r²SCAN run on V2Ni9Pd (P4/mmm, No. 123) (remark: metallic, and in good metals electrons carry most of the heat) finished: K/μ = 2.22, longitudinal acoustic velocity = 6.25 km/s, transverse elastic wave velocity v_t = 3.32 km/s, average sound velocity = 3.71 km/s, Debye temperature θ_D = 495 K, amorphous limit of the lattice thermal conductivity = 1.4 W/(m·K)